First-principles data

rev-vdW-DF2 run on Ru(acac)2(CO)2 adsorbed on Ru(10-15) precovered with 1.2 acac per nm², 1.69 nm² cell, acac: acetylacetonate finished: maximum Ru-C bond length within the adsorbate = 1.93 Å